Calculated properties

neutral Mg atom interacting with a second neutral Mg atom in vacuum, lowest-energy electronic solution found
functional: scalar-relativistic r²SCAN
highest occupied orbital energy (0.8 Å apart): -4.22 eV
highest occupied orbital energy (0.9 Å apart): -4.12 eV
highest occupied orbital energy (1 Å apart): -4.07 eV
highest occupied orbital energy (1.1 Å apart): -4.03 eV
highest occupied orbital energy (1.2 Å apart): -3.98 eV
highest occupied orbital energy (1.3 Å apart): -3.92 eV

isolated neutral H–Cs atom pair, lowest-energy electronic solution found
functional: scalar-relativistic r²SCAN
highest occupied orbital energy (2 Å apart): -3.16 eV

isolated neutral Cl–Ti atom pair, lowest-energy electronic solution found
functional: scalar-relativistic r²SCAN
highest occupied orbital energy (1.1 Å apart): -3.58 eV
highest occupied orbital energy (1.2 Å apart): -3.75 eV
highest occupied orbital energy (1.3 Å apart): -3.53 eV
highest occupied orbital energy (1.4 Å apart): -3.56 eV
highest occupied orbital energy (1.5 Å apart): -3.65 eV
highest occupied orbital energy (1.6 Å apart): -3.70 eV

an isolated pair of neutral Ru and Os atoms, lowest electronic state found
functional: scalar-relativistic r²SCAN
highest occupied orbital energy (0.9 Å apart): -4.39 eV
highest occupied orbital energy (1 Å apart): -4.43 eV
highest occupied orbital energy (1.1 Å apart): -4.39 eV
highest occupied orbital energy (1.2 Å apart): -3.52 eV
highest occupied orbital energy (1.3 Å apart): -3.83 eV
highest occupied orbital energy (1.4 Å apart): -3.88 eV

isolated neutral Zn–Zr atom pair, lowest-energy electronic solution found
functional: scalar-relativistic r²SCAN
highest occupied orbital energy (0.3 Å apart): -3.56 eV
highest occupied orbital energy (0.35 Å apart): -3.94 eV
highest occupied orbital energy (0.4 Å apart): -2.29 eV
highest occupied orbital energy (0.45 Å apart): -3.65 eV
highest occupied orbital energy (0.5 Å apart): -4.24 eV
highest occupied orbital energy (0.6 Å apart): -4.36 eV

isolated neutral Ne–Te atom pair, lowest-energy electronic solution found
functional: scalar-relativistic r²SCAN
highest occupied orbital energy (1.1 Å apart): -5.04 eV
highest occupied orbital energy (1.2 Å apart): -4.99 eV
highest occupied orbital energy (1.3 Å apart): -5.00 eV
highest occupied orbital energy (1.4 Å apart): -5.05 eV
highest occupied orbital energy (1.5 Å apart): -5.11 eV
highest occupied orbital energy (1.6 Å apart): -5.19 eV

isolated neutral Si–P atom pair, lowest-energy electronic solution found
functional: scalar-relativistic r²SCAN
highest occupied orbital energy (0.9 Å apart): -3.81 eV
highest occupied orbital energy (1 Å apart): -3.91 eV
highest occupied orbital energy (1.1 Å apart): -4.29 eV
highest occupied orbital energy (1.2 Å apart): -4.87 eV
highest occupied orbital energy (1.3 Å apart): -5.49 eV
highest occupied orbital energy (1.4 Å apart): -6.01 eV

isolated neutral Si–Kr atom pair, lowest-energy electronic solution found
functional: scalar-relativistic r²SCAN
highest occupied orbital energy (1.8 Å apart): -3.87 eV
highest occupied orbital energy (2 Å apart): -4.05 eV
highest occupied orbital energy (2.2 Å apart): -4.19 eV
highest occupied orbital energy (2.4 Å apart): -4.33 eV
highest occupied orbital energy (2.6 Å apart): -4.45 eV
highest occupied orbital energy (2.8 Å apart): -4.56 eV

isolated neutral He–Re atom pair, lowest-energy electronic solution found
functional: scalar-relativistic r²SCAN
highest occupied orbital energy (0.1 Å apart): -5.15 eV
highest occupied orbital energy (0.125 Å apart): -5.13 eV
highest occupied orbital energy (0.15 Å apart): -5.12 eV
highest occupied orbital energy (0.2 Å apart): -5.02 eV
highest occupied orbital energy (0.25 Å apart): -5.01 eV
highest occupied orbital energy (0.3 Å apart): -4.99 eV

an isolated pair of neutral Co and Br atoms, lowest electronic state found
functional: scalar-relativistic r²SCAN
highest occupied orbital energy (0.25 Å apart): -6.34 eV
highest occupied orbital energy (0.3 Å apart): -6.64 eV
highest occupied orbital energy (0.35 Å apart): -4.20 eV
highest occupied orbital energy (0.4 Å apart): -3.92 eV
highest occupied orbital energy (0.45 Å apart): -4.14 eV
highest occupied orbital energy (0.5 Å apart): -3.53 eV

isolated neutral Na–Mg atom pair, lowest-energy electronic solution found
functional: scalar-relativistic r²SCAN
highest occupied orbital energy (0.1 Å apart): -2.52 eV
highest occupied orbital energy (0.125 Å apart): -1.14 eV
highest occupied orbital energy (0.15 Å apart): -2.94 eV
highest occupied orbital energy (0.2 Å apart): -8.98 eV
highest occupied orbital energy (0.25 Å apart): -8.41 eV
highest occupied orbital energy (0.3 Å apart): -7.41 eV

isolated neutral Fe–Tc atom pair, lowest-energy electronic solution found
functional: scalar-relativistic r²SCAN
highest occupied orbital energy (0.25 Å apart): -3.27 eV
highest occupied orbital energy (0.3 Å apart): -4.37 eV
highest occupied orbital energy (0.35 Å apart): -3.97 eV
highest occupied orbital energy (0.4 Å apart): -3.52 eV
highest occupied orbital energy (0.45 Å apart): -3.62 eV
highest occupied orbital energy (0.5 Å apart): -3.76 eV

isolated neutral Na–S atom pair, lowest-energy electronic solution found
functional: scalar-relativistic r²SCAN
highest occupied orbital energy (0.125 Å apart): -1.98 eV
highest occupied orbital energy (0.15 Å apart): -1.84 eV
highest occupied orbital energy (0.2 Å apart): -4.14 eV
highest occupied orbital energy (0.25 Å apart): -2.75 eV
highest occupied orbital energy (0.3 Å apart): -3.11 eV
highest occupied orbital energy (0.35 Å apart): -4.12 eV

isolated neutral Cl–K atom pair, lowest-energy electronic solution found
functional: scalar-relativistic r²SCAN
highest occupied orbital energy (0.45 Å apart): -2.02 eV
highest occupied orbital energy (0.5 Å apart): -2.49 eV
highest occupied orbital energy (0.6 Å apart): -3.55 eV
highest occupied orbital energy (0.7 Å apart): -3.84 eV
highest occupied orbital energy (0.8 Å apart): -3.62 eV
highest occupied orbital energy (0.9 Å apart): -2.02 eV

neutral S atom interacting with a second neutral S atom in vacuum, lowest-energy electronic solution found
functional: scalar-relativistic r²SCAN
highest occupied orbital energy (0.15 Å apart): -3.67 eV
highest occupied orbital energy (0.2 Å apart): -2.45 eV
highest occupied orbital energy (0.25 Å apart): -6.13 eV
highest occupied orbital energy (0.3 Å apart): -8.62 eV
highest occupied orbital energy (0.35 Å apart): -8.98 eV
highest occupied orbital energy (0.4 Å apart): -7.36 eV

an isolated pair of neutral La and Hg atoms, lowest electronic state found
functional: scalar-relativistic r²SCAN
highest occupied orbital energy (0.9 Å apart): -2.81 eV
highest occupied orbital energy (1 Å apart): -2.58 eV
highest occupied orbital energy (1.1 Å apart): -2.50 eV
highest occupied orbital energy (1.2 Å apart): -2.70 eV
highest occupied orbital energy (1.3 Å apart): -2.78 eV
highest occupied orbital energy (1.4 Å apart): -2.77 eV

isolated neutral Kr–Rb atom pair, lowest-energy electronic solution found
functional: scalar-relativistic r²SCAN
highest occupied orbital energy (0.7 Å apart): -3.29 eV
highest occupied orbital energy (0.8 Å apart): -2.71 eV
highest occupied orbital energy (0.9 Å apart): -2.18 eV
highest occupied orbital energy (1 Å apart): -2.99 eV
highest occupied orbital energy (1.1 Å apart): -3.07 eV
highest occupied orbital energy (1.2 Å apart): -2.42 eV

an isolated pair of neutral He and Hf atoms, lowest electronic state found
functional: scalar-relativistic r²SCAN
highest occupied orbital energy (2.4 Å apart): -3.71 eV
highest occupied orbital energy (2.6 Å apart): -3.68 eV
highest occupied orbital energy (2.8 Å apart): -3.67 eV
highest occupied orbital energy (3 Å apart): -3.69 eV
highest occupied orbital energy (3.25 Å apart): -3.72 eV

isolated neutral C–Nb atom pair, lowest-energy electronic solution found
functional: scalar-relativistic r²SCAN
highest occupied orbital energy (0.9 Å apart): -2.80 eV
highest occupied orbital energy (1 Å apart): -3.36 eV
highest occupied orbital energy (1.1 Å apart): -3.11 eV
highest occupied orbital energy (1.2 Å apart): -3.11 eV
highest occupied orbital energy (1.3 Å apart): -3.26 eV
highest occupied orbital energy (1.4 Å apart): -3.50 eV

isolated neutral F–Ca atom pair, lowest-energy electronic solution found
functional: scalar-relativistic r²SCAN
highest occupied orbital energy (0.9 Å apart): -2.53 eV
highest occupied orbital energy (1 Å apart): -2.52 eV
highest occupied orbital energy (1.1 Å apart): -2.57 eV
highest occupied orbital energy (1.2 Å apart): -2.65 eV
highest occupied orbital energy (1.3 Å apart): -2.77 eV
highest occupied orbital energy (1.4 Å apart): -2.91 eV

an isolated pair of neutral Ca and As atoms, lowest electronic state found
functional: scalar-relativistic r²SCAN
highest occupied orbital energy (0.5 Å apart): -3.60 eV
highest occupied orbital energy (0.6 Å apart): -3.23 eV
highest occupied orbital energy (0.7 Å apart): -3.28 eV
highest occupied orbital energy (0.8 Å apart): -3.48 eV
highest occupied orbital energy (0.9 Å apart): -3.54 eV
highest occupied orbital energy (1 Å apart): -2.48 eV

isolated neutral B–Si atom pair, lowest-energy electronic solution found
functional: scalar-relativistic r²SCAN
highest occupied orbital energy (0.07 Å apart): -2.24 eV
highest occupied orbital energy (0.1 Å apart): -2.20 eV
highest occupied orbital energy (0.125 Å apart): -2.15 eV
highest occupied orbital energy (0.15 Å apart): -1.87 eV
highest occupied orbital energy (0.2 Å apart): -6.71 eV
highest occupied orbital energy (0.25 Å apart): -7.75 eV

isolated neutral He–Mo atom pair, lowest-energy electronic solution found
functional: scalar-relativistic r²SCAN
highest occupied orbital energy (1.3 Å apart): -2.83 eV
highest occupied orbital energy (1.4 Å apart): -3.04 eV
highest occupied orbital energy (1.5 Å apart): -3.18 eV
highest occupied orbital energy (1.6 Å apart): -3.33 eV
highest occupied orbital energy (1.8 Å apart): -3.65 eV
highest occupied orbital energy (2 Å apart): -3.95 eV

isolated neutral Ba–Hf atom pair, lowest-energy electronic solution found
functional: scalar-relativistic r²SCAN
highest occupied orbital energy (1.5 Å apart): -3.70 eV
highest occupied orbital energy (1.6 Å apart): -3.25 eV
highest occupied orbital energy (1.8 Å apart): -2.67 eV
highest occupied orbital energy (2 Å apart): -2.77 eV
highest occupied orbital energy (2.2 Å apart): -3.03 eV
highest occupied orbital energy (2.4 Å apart): -2.81 eV